Calculated properties

Crystal & System & Theory & Remark & Quadrupole coupling C_Q of ¹⁷O [MHz] \\
\hline
gallium zinc oxide (amorphous, 1 Ga per 2 Zn) & O atom (bonded to 3 Ga; 2.88 Å from the defect) at an O vacancy (charge 0; the missing O was bonded to 1 Ga and 3 Zn; nearest metals Ga at 1.4 Å, Zn at 2.0 Å, Zn at 2.4 Å, Zn at 2.5 Å and Ga at 3.4 Å) & HSE06 on r2SCAN geometries & such values missed their lab check; a learned potential made the glass; includes a lasting rearrangement of the glass & 5.69 \\